DFT results

[r2SCAN+rVV10] RuLa6Sb2 (P-62m, hexagonal): volume = 30.8 Å³ per atom